First-principles data

According to r2SCAN meta-GGA, InPt₅Pd₂ (Pbam, #55) has an In quadrupolar coupling constant C_Q (absolute value) of 45.2 MHz and a max. NQR freq. (In) of 7.47 MHz.